Crystal  Space group  System  Method  Remark  E_vac − E_F [eV]
Eu2AuGe3  Fmmm  (010) surface, ending in half a plane of Eu over AuGe3  r2SCAN  -  2.24
EuCo2As2  I4/mmm, no. 139  (0 0 1) face, As-terminated, with 2 Co beneath  r2SCAN  -  4.94
La6FeCoIn2  I4mm  (101) surface, ending in La3In over Fe  r2SCAN  -  2.92
Mg23Al30  R-3, no. 148  (01-12) face, terminated by Al (out of MgAl), with Al, Al, Mg, Al, MgAl, Al, 2 Mg, MgAl, Al, MgAl, MgAl, MgAl, MgAl, Al, MgAl2, MgAl2, Al, MgAl, MgAl, MgAl, MgAl, Al, MgAl, 2 Mg, Al, MgAl, Al, Mg, Al, Al, MgAl and Mg beneath  r2SCAN  -  3.98
Co6GaAl5  Cmmm, no. 65  (0 1 0) face, Co2GaAl-terminated, with Co2Al2 beneath  r2SCAN  -  4.73
HfTi3N  Pmn21, no. 31  (1 0 0) face, HfTiN-terminated, with 2 Ti beneath  r2SCAN  -  3.18
CoPt7  Fm-3m  (111) surface, ending in 4 Pt over CoPt3  r2SCAN  -  5.59
Zr3CN2  P-3m1, no. 164  (0001) face, terminated by half a layer of Zr, with N beneath  r2SCAN  -  3.80
ThP2  Pnma, no. 62  (1 0 1) face, ThP-terminated, with P beneath  r2SCAN  -  3.86
cubic strontium molybdate(IV)  -  (2 1 0) face, terminated by half a layer of SrO, with MoO2 beneath  r2SCAN  -  2.78
Sc6IrSb2  P-62m, no. 189  (0001) face, Sc3Sb2-terminated, with Sc3Ir beneath  r2SCAN  -  3.47
LaAuGe  P63mc, no. 186  (0001) face, terminated by half a layer of La, with Au beneath  r2SCAN  -  1.93
Ti2Co  Fd-3m  (111) surface, ending in 3 Ti over Co  r2SCAN  -  3.08
CuMg6ZnO8  P4/mmm, no. 123  (1 0 0) face, CuMg2ZnO4-terminated, with Mg4O4 beneath  r2SCAN  -  3.99
La2Cu2In  P4/mbm, no. 127  (2 0 1) face, Cu-terminated, with La beneath  r2SCAN  -  3.20
MoCoB  Pnma, no. 62  (1 0 0) face, Co-terminated, with B beneath  r2SCAN  -  4.45
TiNbFe4  F-43m, no. 216  (1 0 0) face, terminated by 2 Fe, with Nb beneath  r2SCAN  -  4.09
ZnMnScS4  Imma, no. 74  (0 0 1) face, Zn-terminated, with Mn2S4 beneath  r2SCAN  -  5.69
Mg4RhIrGe2  P-6m2, no. 187  (10-11) face, Mg-terminated, with Mg, MgGe and Ir beneath  r2SCAN  -  3.38
Mn7Pd9  I4/mmm, no. 139  (1 1 1) face, Mn7Pd9-terminated, with Mn7Pd9 beneath  r2SCAN  -  4.56
ordered TiGe0.5Si0.5  P21/m, no. 11  (0 0 1) face, Ge-terminated, with Ti beneath  r2SCAN  -  4.80
L12 ScIr3  Pm-3m  (100) surface, ending in 2 Ir over ScIr  r2SCAN  -  5.16
Ba2SrBN3  P4/mmm  (101) surface, ending in half a plane of Sr over Ba  r2SCAN  The ionisation energy lies outside the usual range, so it may be wrong  1.26
Tb2FeGa8  P4/mmm, no. 123  (0 0 1) face, terminated by 2 Ga, with Fe beneath  r2SCAN  -  4.13